compound; symmetry; case; method; result
Cr0.5Mn0.5B4; Pnnm; random alloy; r²SCAN; "average magnitude of the local Cr spin moment (atomic spheres) 0.26 μB; average magnitude of the local Mn spin moment (atomic spheres) 0.64 μB"
Ni0.5Cu0.5WO4; P2/c; configurationally random alloy; r2SCAN+U; "average magnitude of the local Cu spin moment (atomic spheres) 0.70 μB; average magnitude of the local Ni spin moment (atomic spheres) 1.70 μB"